Within GGA-PBEsol, orthorhombic MoWN2 (Pmm2, #25) is found to have a frequency of the lowest Γ-point optical mode (negative values denote imaginary frequencies) of 108.9 cm-1.
rhombohedral In2O3 (R3m, #160) was studied in GGA-PBE, where its frequency of the lowest Γ-point optical mode (negative values denote imaginary frequencies) equals 88.07 cm-1.